Compound	Case	Theory	Remark	Result
H-covered Ge(110) surface, apart from the reacting sites	reaction SiH2Cl2(g) → SiHCl2* + H* (dissociative adsorption) at two bonded surface atoms (bare Ge and bare Ge), 1.36 nm² slab cell	transition-state theory on rev-vdW-DF2//r2SCAN+rVV10	r2SCAN+rVV10 missed its lab check on barriers	log10 r (r in s⁻¹ per free site), from the gas phase at 1 Torr and 300 °C -4.1; log10 r (r in s⁻¹ per free site), from the gas phase at 1 Torr and 400 °C -3.4; log10 r (r in s⁻¹ per free site), from the gas phase at 1 Torr and 500 °C -2.8; log10[k(300 °C)/s⁻¹], starting from the adsorbed state 4.0; log10[k(400 °C)/s⁻¹], starting from the adsorbed state 5.1; log10[k(500 °C)/s⁻¹], starting from the adsorbed state 6.0
Si(100)-(2×1):F with one F per dimer atom	etch step (*Si)2CF2 + HF(g) → (*Si)CHF2 + *SiF (HF breaking the C-Si back bond; once the site has reacted with 1 F2; C in place of the reacting Si atom), periodic slab with a lateral area of 1.18 nm²	transition-state theory on HSE06-D3(BJ)//r2SCAN+rVV10 with a CCSD(T) cluster correction	r2SCAN+rVV10 missed its lab check on barriers	log₁₀ of the barrier-crossing rate (s⁻¹ per free site) from the gas phase at 25 °C and 1 Torr -32.7; log₁₀ of the barrier-crossing rate (s⁻¹ per free site) from the gas phase at 250 °C and 1 Torr -17.4; log₁₀ of the barrier-crossing rate (s⁻¹ per free site) from the gas phase at 600 °C and 1 Torr -9.1; log base 10 of the per-second reaction rate constant of the adsorbed species at 25 °C -26.4; log base 10 of the per-second reaction rate constant of the adsorbed species at 250 °C -9.8
α-cristobalite SiO2(101) surface with a coverage of 4.9 Cl/nm²	etch step (*O)3SiCl + HF(g) → (*O)3SiF + HCl(g) (HF replacing Cl), periodic slab with a lateral area of 1.63 nm²	transition-state theory on r2SCAN+rVV10	this method missed its lab check on barriers	log₁₀ of the barrier-crossing rate (s⁻¹ per free site) from the gas phase at 25 °C and 1 Torr -14.5; log₁₀ of the barrier-crossing rate (s⁻¹ per free site) from the gas phase at 250 °C and 1 Torr -7.2; log₁₀ of the barrier-crossing rate (s⁻¹ per free site) from the gas phase at 600 °C and 1 Torr -3.3; log base 10 of the per-second reaction rate constant of the adsorbed species at 25 °C -9.5; log base 10 of the per-second reaction rate constant of the adsorbed species at 250 °C -0.6
β-Si3N4(0001) surface with 6.0 NH2/nm² and 6.0 NH/nm²	reaction N-H* + SiH2I2 → N-SiHI2* + H2 (first ligand exchange), periodic cell with a 1.50 nm² cross section	transition-state theory on HSE06-D3(BJ)//r2SCAN+rVV10	r2SCAN+rVV10 missed its lab check on barriers	log10 of the barrier-crossing rate in s⁻¹ per vacant site from the gas phase at 100 °C and 1 Torr -7.6; log10 of the barrier-crossing rate in s⁻¹ per vacant site from the gas phase at 200 °C and 1 Torr -6.0; log10 of the barrier-crossing rate in s⁻¹ per vacant site from the gas phase at 300 °C and 1 Torr -5.0; log10 of the barrier-crossing rate in s⁻¹ per vacant site from the gas phase at 400 °C and 1 Torr -4.2; base-10 log of the elementary-step rate constant, in s⁻¹, from the adsorbed initial state at 100 °C -5.0; base-10 log of the elementary-step rate constant, in s⁻¹, from the adsorbed initial state at 200 °C -1.2
clean GaN(10-10)	reaction N2H4(g) → NH2* + NH2* (dissociative adsorption; NH2 goes to the Ga atom and NH2 to the N atom) at two top atoms that surface each other across a trough (bare Ga and bare N), 1.32 nm² cell	transition-state theory on rev-vdW-DF2//r2SCAN+rVV10	r2SCAN+rVV10 missed its lab check on barriers	log10 r (r in s⁻¹ per free site), from the gas phase at 1 Torr and 700 °C 0.5; log10 r (r in s⁻¹ per free site), from the gas phase at 1 Torr and 900 °C 0.9; log10 r (r in s⁻¹ per free site), from the gas phase at 1 Torr and 1100 °C 1.2; log10[k(700 °C)/s⁻¹], starting from the adsorbed state 2.9; log10[k(900 °C)/s⁻¹], starting from the adsorbed state 4.9; log10[k(1100 °C)/s⁻¹], starting from the adsorbed state 6.4
otherwise H-covered Si(001)-2×1 with rebonded SB steps	reaction SiHCl3(g) → SiHCl2* + Cl* (dissociative adsorption; SiHCl2 goes to the Ge atom and Cl to the Si atom) at two neighbouring rebonded atoms at a step's foot (bare Si and bare Ge), 4.73 nm² cell	transition-state theory on RPBE//r2SCAN+rVV10	r2SCAN+rVV10 missed its lab check on barriers	log10 r (r in s⁻¹ per free site), from the gas phase at 1 Torr and 400 °C -1.9; log10 r (r in s⁻¹ per free site), from the gas phase at 1 Torr and 600 °C -1.1; log10 r (r in s⁻¹ per free site), from the gas phase at 1 Torr and 800 °C -0.5; log10 r (r in s⁻¹ per free site), from the gas phase at 1 Torr and 1000 °C -0.1
H-covered 4H-SiC(000-1) with bilayer steps	reaction AlCH3(g) + H* → AlH(CH3)* (insertion in a surface bond) at a surface Si atom at a step's edge, 2.62 nm² cell	transition-state theory on RPBE//r2SCAN+rVV10	not checked against measurements	log10 r (r in s⁻¹ per free site), from the gas phase at 1 Torr and 1100 °C -2.5; log10 r (r in s⁻¹ per free site), from the gas phase at 1 Torr and 1350 °C -1.6; log10 r (r in s⁻¹ per free site), from the gas phase at 1 Torr and 1600 °C -0.9
otherwise clean GaAs(001)-β2(2×4)	reaction AsH3(g) + CH3* → AsH2* + CH4(g) (exchange with a surface group; the molecule's H atom bonds to the surface group's C atom, and the rest of the molecule stays on the surface) at a surface Ga atom at the trench's edge, a neighbouring As bears H, 2.55 nm² cell	transition-state theory on r2SCAN+rVV10	not checked against measurements	log10 r (r in s⁻¹ per free site), from the gas phase at 1 Torr and 400 °C -3.5; log10 r (r in s⁻¹ per free site), from the gas phase at 1 Torr and 550 °C -2.4; log10 r (r in s⁻¹ per free site), from the gas phase at 1 Torr and 700 °C -1.6; log10[k(400 °C)/s⁻¹], starting from the adsorbed state 2.1; log10[k(550 °C)/s⁻¹], starting from the adsorbed state 3.9; log10[k(700 °C)/s⁻¹], starting from the adsorbed state 5.1
amorphous HfO2 with 6.7 F per nm²	ligand transfer F* + SiCl4 → Cl* + SiFCl3, which hands Cl to a top Hf atom (originally bonded to 5 F and 1 O), 1.19 nm² cell	transition-state theory on r2SCAN+rVV10	this method missed its lab check on barriers; one patch of a glass that a learned potential made; the surface is metastable, as it has a lower form	log10 r (r in s⁻¹ per free site) from the gas phase at 1 Torr, 150 °C -1.9; log10 r (r in s⁻¹ per free site) from the gas phase at 1 Torr, 250 °C -1.5; log10 r (r in s⁻¹ per free site) from the gas phase at 1 Torr, 350 °C -1.1; log10 of the kinetic constant in s⁻¹ for the adsorbed molecule passing over the barrier at 150 °C 2.1; log10 of the kinetic constant in s⁻¹ for the adsorbed molecule passing over the barrier at 250 °C 3.9; log10 of the kinetic constant in s⁻¹ for the adsorbed molecule passing over the barrier at 350 °C 5.2
bare alpha-Al2O3(0001)	etch step CCl4(g) → CCl3 (near the surface, with no covalent bond to it) + Cl (on 1 Al), where the CCl3 is held as a cation (CCl4 breaking its C-Cl bond), lateral cell area of 1.37 nm²	transition-state theory on rev-vdW-DF2//r2SCAN+rVV10	not checked against measurements	log10 r (r in s⁻¹ per free site) from the gas phase at 1 Torr, 250 °C 3.4; log10 r (r in s⁻¹ per free site) from the gas phase at 1 Torr, 600 °C 2.9; log10 of the kinetic constant in s⁻¹ for the adsorbed molecule passing over the barrier at 25 °C 6.4; log10 of the kinetic constant in s⁻¹ for the adsorbed molecule passing over the barrier at 250 °C 9.1; log10 of the kinetic constant in s⁻¹ for the adsorbed molecule passing over the barrier at 600 °C 10.4
pristine monoclinic WO3(001)	etch step NF3(g) → 2 F (each on 1 W) + NF (on 1 O) (NF3 breaking its N-F bond), lateral cell area of 1.08 nm²	transition-state theory on RPBE//r2SCAN+rVV10	not checked against measurements	log10 r (r in s⁻¹ per free site) from the gas phase at 1 Torr, 25 °C -19.2; log10 r (r in s⁻¹ per free site) from the gas phase at 1 Torr, 250 °C -10.4; log10 r (r in s⁻¹ per free site) from the gas phase at 1 Torr, 600 °C -5.6